First-principles data

A Zn atom (bonded to 4 O; 3.32 Å from the defect) at an O vacancy (charge +2; the missing O was bonded to 1 In and 4 Zn; nearest metals Zn at 2.0 Å, Zn at 2.0 Å, In at 2.3 Å, Zn at 2.8 Å and Zn at 2.9 Å) in amorphous In-Zn-O with In:Zn = 1:3 was studied in r2SCAN meta-GGA (remark: such values missed their lab check; a learned potential made the glass), where its ⁶⁷Zn NQCC (C_Q) equals -14.8 MHz and its electric field gradient asymmetry parameter equals 0.87.
Within r2SCAN meta-GGA, a Zn atom (bonded to 4 O; 3.46 Å from the defect) at an O vacancy holding one H (charge -1; as H on metal; the missing O was bonded to 2 Ga and 1 Zn; nearest metals Zn at 1.2 Å, Ga at 1.8 Å, Ga at 2.2 Å, Zn at 3.1 Å and Zn at 3.6 Å) in amorphous oxide with a metal composition of In:Ga:Zn = 1:3:2 (remark: such values missed their lab check; a learned potential made the glass; metals trap two of the electrons, and in HSE06 such forms are almost never as stable as charge +1; includes a lasting rearrangement of the glass) is found to have a ⁶⁷Zn NQCC (C_Q) of -19.3 MHz and an electric field gradient asymmetry parameter of 0.73.
A Zn atom (bonded to 4 O; 3.69 Å from the defect) at an O vacancy (charge 0; the missing O was bonded to 2 Ga and 1 Zn; nearest metals Ga at 1.6 Å, Ga at 1.6 Å, Zn at 2.4 Å, Zn at 3.2 Å and Zn at 3.6 Å) in amorphous oxide with a metal composition of In:Ga:Zn = 1:1:2 was studied in HSE06 on r²SCAN geometries (remark: such values missed their lab check; a learned potential made the glass; the sign means little, as η is near 1), where its ⁶⁷Zn NQCC (C_Q) equals -24.5 MHz.
A Zn atom (bonded to 5 O at 2.05 to 2.22 Å) in amorphous oxide with a metal composition of In:Ga:Zn = 4:2:3 (quenched sample no. 2, free of defects) was studied in r²SCAN with semicore states (remark: such values missed their lab check; a learned potential made the glass; the sign means little, as η is near 1), where its ⁶⁷Zn NQCC (C_Q) equals -9.8 MHz.
A Zn atom (bonded to 3 O; to 4 O without the defect; 1.36 Å from the defect) at an O vacancy holding one H (charge -1; as H on metal; the missing O was bonded to 1 Ga and 3 Zn; nearest metals Zn at 1.4 Å, Zn at 1.4 Å, Zn at 1.6 Å, Zn at 3.4 Å and Zn at 3.4 Å) in amorphous oxide with a metal composition of In:Ga:Zn = 1:3:6 was studied in r2SCAN meta-GGA (remark: such values missed their lab check; a learned potential made the glass; metals trap two of the electrons, and in HSE06 such forms are almost never as stable as charge +1), where its ⁶⁷Zn NQCC (C_Q) equals 13.3 MHz and its electric field gradient asymmetry parameter equals 0.70.
A Zn atom (bonded to 4 O; 1.72 Å from the defect) at an O vacancy (charge 0; the missing O was bonded to 1 In and 3 Zn; nearest metals Zn at 1.5 Å, Zn at 1.7 Å, Zn at 1.7 Å, Zn at 2.7 Å and In at 3.0 Å) in amorphous In-Zn-O with In:Zn = 1:1 was studied in HSE06 on r²SCAN geometries (remark: such values missed their lab check; a learned potential made the glass; it may ionize in a larger cell; includes a lasting rearrangement of the glass), where its ⁶⁷Zn NQCC (C_Q) equals 30.6 MHz.
Within HSE06 on r²SCAN geometries, a Zn atom (with a share of the trapped electrons; neighbours O at 2.01, 2.02, 2.20 and 2.35 Å; nearest metal Zn at 2.38 Å; 4.31 Å from the defect) at interstitial H (charge -1; as a hydroxyl; nearest metals Zn at 2.5 Å, Ga at 2.7 Å, Zn at 2.7 Å, In at 2.8 Å and Zn at 2.8 Å) in amorphous InGaZnO4 (remark: such values missed their lab check; a learned potential made the glass; metals trap two of the electrons, and in HSE06 such forms are almost never as stable as charge +1; includes a lasting rearrangement of the glass) is found to have a ⁶⁷Zn NQCC (C_Q) of 17.3 MHz and an electric field gradient asymmetry parameter of 0.23.
Within HSE06 on r²SCAN geometries, a Zn atom (bonded to 4 O; 3.38 Å from the defect) at interstitial H (charge +1; as a hydroxyl; nearest metals Ga at 2.4 Å, Zn at 2.5 Å, Zn at 2.6 Å, Zn at 3.1 Å and Ga at 3.2 Å) in amorphous oxide with a metal composition of In:Ga:Zn = 5:1:3 (remark: such values missed their lab check; a learned potential made the glass; includes a lasting rearrangement of the glass) is found to have a ⁶⁷Zn NQCC (C_Q) of 27.4 MHz.
Within HSE06 on r²SCAN geometries, a Zn atom (bonded to 4 O; 3.68 Å from the defect) at an O vacancy holding one H (charge +1; as H on metal; the missing O was bonded to 3 In; nearest metals In at 1.8 Å, In at 2.1 Å, In at 3.5 Å, In at 3.6 Å and In at 3.6 Å) in amorphous In-Zn-O with In:Zn = 2:1 (remark: such values missed their lab check; a learned potential made the glass; includes a lasting rearrangement of the glass; the sign means little, as η is near 1) is found to have a ⁶⁷Zn NQCC (C_Q) of -21.7 MHz.
A Zn atom (bonded to 4 O at 1.89 to 2.05 Å) in amorphous oxide with a metal composition of In:Ga:Zn = 2:2:1 (quenched sample no. 2, free of defects) was studied in r2SCAN meta-GGA (remark: such values missed their lab check; a learned potential made the glass), where its ⁶⁷Zn NQCC (C_Q) equals -17.4 MHz and its electric field gradient asymmetry parameter equals 0.81.
Within r²SCAN with semicore states, a Zn atom (bonded to 5 O at 1.96 to 2.21 Å) in amorphous In-Zn-O with In:Zn = 1:2 (quenched sample no. 1, free of defects) (remark: such values missed their lab check; a learned potential made the glass) is found to have a ⁶⁷Zn NQCC (C_Q) of 12.1 MHz.
Within LAK on r²SCAN geometries, a Zn atom (bonded to 4 O at 1.89 to 2.46 Å) in amorphous Ga-Zn-O with Ga:Zn = 1:1 (quenched sample no. 1, free of defects) (remark: such values missed their lab check; a learned potential made the glass) is found to have a ⁶⁷Zn NQCC (C_Q) of 44.2 MHz.
Within HSE06 on r²SCAN geometries, a Zn atom (bonded to 4 O; 3.68 Å from the defect) at an O vacancy (charge +2; the missing O was bonded to 1 In and 2 Ga; nearest metals Ga at 2.2 Å, In at 2.3 Å, Ga at 2.4 Å, Ga at 3.4 Å and Zn at 3.5 Å) in amorphous oxide with a metal composition of In:Ga:Zn = 2:3:1 (remark: such values missed their lab check; a learned potential made the glass) is found to have a ⁶⁷Zn NQCC (C_Q) of -24.1 MHz.
A Zn atom (bonded to 3 O; to 4 O without the defect; 1.98 Å from the defect) at an O vacancy (charge 0; the missing O was bonded to 2 In and 2 Zn; nearest metals In at 1.8 Å, Zn at 2.0 Å, Zn at 2.1 Å, In at 2.4 Å and Zn at 3.2 Å) in amorphous In-Ga-Zn oxide (In:Ga:Zn = 3:1:1) was studied in r2SCAN meta-GGA (remark: such values missed their lab check; a learned potential made the glass), where its ⁶⁷Zn NQCC (C_Q) equals 35.3 MHz and its electric field gradient asymmetry parameter equals 0.58.
Within r2SCAN meta-GGA, a Zn atom (bonded to 4 O; 3.69 Å from the defect) at an O vacancy (charge 0; the missing O was bonded to 1 In, 1 Ga and 2 Zn; nearest metals Zn at 1.6 Å, Ga at 1.8 Å, Zn at 1.8 Å, In at 2.9 Å and Zn at 3.4 Å) in amorphous oxide with a metal composition of In:Ga:Zn = 2:1:2 (remark: such values missed their lab check; a learned potential made the glass; the sign means little, as η is near 1) is found to have a ⁶⁷Zn NQCC (C_Q) of -27.5 MHz and an electric field gradient asymmetry parameter of 0.94.
Within LAK on r²SCAN geometries, a Zn atom (bonded to 3 O; to 4 O without the defect; 1.85 Å from the defect) at an O vacancy holding one H (charge -1; as H on metal; the missing O was bonded to 1 Ga and 3 Zn; nearest metals Zn at 1.5 Å, Zn at 1.6 Å, Zn at 1.8 Å, Zn at 2.0 Å and Zn at 3.3 Å) in amorphous Ga-Zn oxide (Ga:Zn = 1:2) (remark: such values missed their lab check; a learned potential made the glass; metals trap two of the electrons, and in HSE06 such forms are almost never as stable as charge +1; the sign means little, as η is near 1) is found to have a ⁶⁷Zn NQCC (C_Q) of -19.8 MHz.
Within HSE06 on r²SCAN geometries, a Zn atom (bonded to 5 O; 3.96 Å from the defect) at interstitial H (charge +1; as a hydroxyl; nearest metals In at 2.6 Å, In at 2.7 Å, In at 2.8 Å, Ga at 2.8 Å and In at 2.9 Å) in amorphous In-Ga-Zn oxide (In:Ga:Zn = 3:1:2) (remark: such values missed their lab check; a learned potential made the glass) is found to have a ⁶⁷Zn NQCC (C_Q) of 10.0 MHz.
Within HSE06 on r²SCAN geometries, a Zn atom (neighbours O at 1.93, 2.00 and 2.02 Å; H at 1.70 Å; nearest metal Zn at 2.72 Å; 1.7 Å from the defect) at an O vacancy holding one H (charge -1; as H on metal; the missing O was bonded to 1 In, 1 Ga and 1 Zn; nearest metals Zn at 1.9 Å, In at 2.2 Å, Ga at 2.4 Å, Ga at 3.0 Å and Ga at 3.4 Å) in amorphous oxide with a metal composition of In:Ga:Zn = 2:1:1 (remark: such values missed their lab check; a learned potential made the glass; metals trap two of the electrons, and in HSE06 such forms are almost never as stable as charge +1; includes a lasting rearrangement of the glass) is found to have a ⁶⁷Zn NQCC (C_Q) of 19.0 MHz and an electric field gradient asymmetry parameter of 0.89.
Within HSE06 on r²SCAN geometries, a Zn atom (bonded to 3 O and 1 H; to 4 O without the defect; 1.71 Å from the defect) at an O vacancy holding two H (charge 0; as two H on metals; the missing O was bonded to 1 Ga and 2 Zn; nearest metals Zn at 1.8 Å, Zn at 1.9 Å, Ga at 2.4 Å, Zn at 3.3 Å and Ga at 3.3 Å) in amorphous oxide with a metal composition of In:Ga:Zn = 1:1:4 (remark: such values missed their lab check; a learned potential made the glass) is found to have a ⁶⁷Zn NQCC (C_Q) of -20.0 MHz.